Calculations on Sn4S5Se3 (space group R3m) with DFT (r2SCAN) yield a formation energy of -0.48 eV atom⁻¹.

Calculations on InAu2Sb (space group #11) with DFT-PBE yield a formation energy of -0.13 eV atom⁻¹.

Calculations on W4Mo (space group C2/m) with MACE-MPA-0 (machine-learned potential) yield a formation energy of 0.00 eV atom⁻¹.

Calculations on FeVB2 (space group #38) with DFT (r2SCAN) (remark: doubtful: it includes the strain energy of another functional's geometry) yield a formation energy of -0.56 eV atom⁻¹.

With DFT-PBE, we obtain for AgMo (space group #11) (remark: doubtful: it includes the strain energy of another functional's geometry) a formation energy of 0.44 eV atom⁻¹.

With DFT-PBEsol, we obtain for MnCoB4 (space group Pmm2) a formation energy of -0.30 eV atom⁻¹.

Calculations on wurtzite HgTe (space group P63mc) with DFT-PBE (remark: doubtful: it includes the strain energy of another functional's geometry) yield a formation energy of -0.14 eV atom⁻¹. In experiments on HgTe (F-43m), the formation enthalpy is -33.89 kJ/mol, or -0.1756 eV/atom.

Calculations on a sheet of NbWTe4 with DFT-PBEsol (remark: doubtful) yield a formation energy of -0.24 eV atom⁻¹.

Calculations on a 2D sheet of 1T-TiSe2 (space group #164) (1 ML) with PBE+D3(BJ) yield a formation energy of -1.00 eV atom⁻¹.

With LAK, we obtain for Sn2InPt3Lu3 (space group #38) (remark: doubtful: it includes the strain energy of another functional's geometry) a formation energy of -1.05 eV atom⁻¹.

Calculations on Co4SiGe3 (space group #8) with DFT-PBEsol yield a formation energy of -0.36 eV atom⁻¹.

Calculations on AlIn3N4 (space group P63mc) with PET-OMat-S (machine-learned potential) yield a formation energy of -0.32 eV atom⁻¹.